Calculated properties

[harmonic transition-state theory on optB88-vdW//rev-vdW-DF2] reaction Rh(acac)2* + O* → Rh(acac)* + CH3C(O)2CHC(CH3)O* on Rh(211), acac: acetylacetonate (remark: the same calculation in rev-vdW-DF2 missed its lab check on barriers; DFT didn't follow the whole path; further bonds break past the saddle): log10(kf/s⁻¹) at 200 °C, per site at unit coverages = -5.8, log10(kf/s⁻¹) at 300 °C, per site at unit coverages = -2.5, log10(kf/s⁻¹) at 400 °C, per site at unit coverages = -0.2, log10 of the reverse rate constant in s⁻¹ at 300 °C, per site at unit coverages = 4.4